First-principles data

## perovskite SrHfO3 with 1 substitutional Sr_Hf and 1 V_O in 8 formula units, most favorable arrangement found, cell and ions relaxed, space group P1, referred to pseudo-cubic axes a ≤ b ≤ c
DFT-PBEsol results
remark: not checked against measurements; includes local shifts around the defects
average polar displacement of Hf along a: 0.058 Å
polar displacement parallel to b averaged over hafnium sites: 0.017 Å
polar displacement parallel to c averaged over hafnium sites: 0.034 Å
ionic contribution to the polarization based on formal charges: 12.1 μC/cm2

## perovskite SrHfO3 with 2 substitutional Ga_Hf and 1 V_O in 8 formula units, lowest arrangement found, stress-free, space group Amm2, pseudocubic axes a ≤ b ≤ c
DFT-PBEsol results
remark: not checked against measurements; its symmetry isn't settled; includes local shifts around the defects
average polar displacement of Hf along a: 0.009 Å
polar displacement parallel to b averaged over hafnium sites: 0.009 Å
polar displacement parallel to c averaged over hafnium sites: 0.000 Å